r²SCAN run on Ni2PdSn4 [C2/m, monoclinic] (remark: doubtful: the k-mesh, or the interpolation on it, may be too coarse) finished: a-axis lattice constant = 7.201 Å, lattice parameter b = 4.149 Å
r²SCAN run on HfNbWC3 [P3m1] finished: a-axis lattice constant = 3.175 Å, cell length c = 7.753 Å
GGA-PBEsol run on SnGe5Si2 [P3m1, trigonal], As atom occupying a Si lattice site (site 3 of 4), dopant: As, 25% finished: a-axis lattice constant = 4.077 Å, cell length c = 26.43 Å, mean dopant–neighbour distance over the 4 closest atoms = 2.467 Å, atomic volume change ΔΩ/Ω0 = 1.912 %
r²SCAN run on Y2RuFeSi2 [P-4m2, tetragonal] finished: a-axis lattice constant = 4.128 Å, cell length c = 6.484 Å